Simulation summary

reaction Ru(cymene)(chd)* + O* → Ru(cymene)* + cyclo[CH(O)CH2CH2CHCHCH]* on Ru(10-15) precovered with 5.9 O per nm², 1.69 nm² cell, chd: 1,3-cyclohexadiene, cymene: p-cymene by rev-vdW-DF2 (remark: this method missed its lab check on clean surfaces' barriers; the barrier may be far too high, as the path may not begin at the reactant's lowest pose; the layer rearranges into a higher form than its reference, and a lower one may exist; the search may have missed a lower arrangement of the layer; a lower path, on which other bonds change too, may exist; the clean surface was searched harder than the layer; an earlier saddle may be higher; the clean surface's cell may differ in width; the clean surface's value is doubtful) -> transition-state destabilization relative to the clean surface, both energies referenced to the gas (positive = less stable) 3.83 eV
rutile GeO2 (P42/mnm) with a 6.25% Si fraction on the Ge sublattice (2.2×10²¹ cm⁻³), neutral dopants arranged periodically, fixed undoped r2SCAN cell, without spin-orbit interaction by r2SCAN meta-GGA (remark: the same calculation in HSE06 missed its lab check) -> calculated bandgap shift upon doping, measured between the host-like band edges 0.007 eV
amorphous In2O3 (a-In2O3), In atom (with a share of the trapped electrons; neighbours O at 2.09, 2.14, 2.14 and 2.28 Å; nearest metal In at 3.08 Å; 1.81 Å from the defect) at an O vacancy with one H 3.8 Å away (charge -1; as H on metal; the missing O was bonded to 3 In; the metals nearest to the vacant site are In at 1.8 Å, In at 1.9 Å, In at 2.2 Å, In at 3.5 Å and In at 3.5 Å) by r2SCAN meta-GGA (remark: such values missed their lab check, which had only other elements; a learned potential made the glass; it may ionize in a larger cell; metals trap two of the electrons, and in HSE06 such forms are almost never as stable as charge +1) -> C_Q (e²qQ/h) of ¹¹⁵In -219 MHz, asymmetry parameter of the nuclear quadrupole interaction 0.82
gas-phase reaction Rh(Me-amd)(C2H4)2 + H2 → RhH(C2H4)2 + HMe-amd, Me-amd: N,N'-dimethylacetamidinato by transition-state theory on r2SCAN-D4//PBE0-D3(BJ) (remark: not checked against measurements; the saddle lies below the separated products; oxidative addition wasn't searched) -> log10 of the effective first-order rate constant in s⁻¹ for 100 Pa of coreactant at 300 °C -2.4, log10 of the effective first-order rate constant in s⁻¹ for 100 Pa of coreactant at 400 °C -1.6
amorphous Ga-Zn oxide (Ga:Zn = 1:1), O atom (bonded to 1 Ga and 2 Zn at 1.82 to 1.94 Å) (the lower in coupling of 2 such), defect-free, quenched sample 5 by r2SCAN meta-GGA (remark: such values missed their lab check; a learned potential made the glass) -> ¹⁷O C_Q 5.03 MHz, asymmetry parameter of the nuclear quadrupole interaction 0.15
trigonal Pd2Al3 [P-3m1], self-supporting film (orientation (10-10), thickness 1.9 nm), 16 atomic layers thick, Al-terminated top and bottom, current in the [1-210] direction at 300 K, site-projected within atomic spheres by r2SCAN meta-GGA -> fraction of the ballistic conductance carried by layer 7 from the top (Al) 1.4 %, G_layer/G_total (ballistic, layer 8 from the top, Al/Pd) 9.1 %
the gas-phase ligand exchange WH(CH3)5 + SiH4 → WH2(CH3)4 + SiH3CH3 by PBE0-D3(BJ)//ωB97X-D3(BJ) (remark: not checked against measurements) -> molar reaction enthalpy Δ_rH at T = 298 K -52.1 kJ/mol
amorphous ZrO2 on amorphous SiO2, O atom (bonded to 2 Zr at 1.90 to 2.00 Å with an angle of 120°; 2.4 Å from the defect's centre; 0.2 Å into the amorphous SiO2 from the interface) at interstitial H (charge -1; 2.5 Å into the amorphous SiO2 from the interface) in a stack by r2SCAN ΔSCF on HSE06 geometries (remark: atoms' shifts narrowly missed their lab check; one small model of the interface) -> O 1s CLS vs. the same atom with the defect absent -1.76 eV